Compound, System, Method, Remark, H − H(separated reactants) at 298 K [kJ mol⁻¹]
reactant complex of the gas-phase abstraction Co(tmeda)Cl2 + CH3 → Co(CH3N(CH2)CH2CH2N(CH3)CH3)Cl2 + CH4, triplet; tmeda: tetramethylethylenediamine, PBE0-D3(BJ)//ωB97X-D3(BJ), not checked against measurements; spin-contaminated, -43.7